{"formula": "ordered Mg0.5Cd0.5S", "sg": "P-4m2, no. 115", "case": "point defect Au_Mg, 1 in every 8 substituted", "xc": "hybrid DFT (HSE06)", "a [Å]": 4.132, "lattice parameter c [Å]": 5.623, "average bond length at the dopant site (4 nearest neighbors) [Å]": 2.480, "relative variation of the volume per atom [%]": -0.142}
{"formula": "Ba2PtGa", "sg": "R3m", "case": "(11-20) surface, 4.5 Å film", "xc": "DFT (r2SCAN)", "vacuum work function [eV]": 2.34}
{"formula": "Na5HClF3", "sg": "Cm, no. 8", "xc": "SevenNet-0+D3(BJ) (machine-learned potential)", "bulk modulus [GPa]": 33}
{"formula": "Rb2K2OBr2", "sg": "I4/mmm, no. 139", "case": "point defect K_i[0], 35-atom supercell, referenced to the pure elements", "xc": "hybrid DFT (HSE06)", "remark": "doubtful: it includes the strain energy of another functional's geometry", "formation energy E_f [eV]": 1.82}
{"formula": "Ta3W2Mo(110) slab", "sg": "P4/mmm, no. 123", "case": "thickness t = 6.8 Å", "xc": "DFT (r2SCAN)", "mean NN distance [Å]": 2.761, "vertical distance between the film's topmost and bottommost nuclei [Å]": 4.530, "shortest interatomic contact [Å]": 2.754}
{"formula": "FeIrO4", "sg": "I41md, no. 109", "case": "point defect V_Fe[0], 24-atom supercell, referenced to the pure elements", "xc": "DFT (r2SCAN)", "formation energy E_f [eV]": 5.38}
{"formula": "Ba2InO3F(100) slab", "sg": "P4/nmm, no. 129", "case": "thickness t = 6.2 Å", "xc": "DFT (r2SCAN)", "electron affinity (EA) [eV]": 2.33}
{"formula": "HgSnS", "sg": "P3m1, no. 156", "xc": "hybrid DFT (HSE06)", "electron effective mass m* [mₑ]": 0.23}
{"formula": "Tl2HgSe2", "sg": "Pbam", "xc": "r²SCAN+rVV10", "formation energy from the elements [eV per atom]": -0.33}
{"formula": "CsAuF6", "sg": "R-3m", "case": "(11-20) surface, 4.0 Å film", "xc": "HSE12", "remark": "doubtful: it includes the strain energy of another functional's geometry", "surface formation energy [J/m2]": 0.07}
{"formula": "TiVFeCo", "sg": "F-43m", "case": "(110) surface, 6.1 Å film", "xc": "BEEF-vdW", "remark": "doubtful: it includes the strain energy of another functional's geometry", "surface formation energy [J/m2]": 2.31}
{"formula": "NiO2", "sg": "P63mc, no. 186", "xc": "PET-MAD-S 1.6+D3(BJ) (machine-learned potential)", "volume [Å^3/atom]": 9.9}